DFT results

strontium cobalt antimonide SrCo2Sb2 [I4/mmm], (101) surface plane, 12.0 Å film by PBEsol -> work function 4.4 eV
intermetallic TiAg2Al, thin film exposing the (110) face, about 8 Å thick, with W for the outermost Ti by r2SCAN -> work function 4.4 eV